* initially bare Si(100), with buckled dimers (p(2×2)), then modified (added HBr: 0.8 per nm²), recoil ejection of H from the surface, kick along the outward normal to the H atom, which has 1 H-Si bond to the surface and lies 0.63 Å below the highest atom, 1.18 nm² cell at 0 K: r²SCAN molecular dynamics (remark: not checked against measurements) estimated outward kinetic energy of the ejected H atom after a recoil of 3.687 eV 0.09 eV, estimated outward kinetic energy of the ejected H atom after a recoil of 5.179 eV 1.63 eV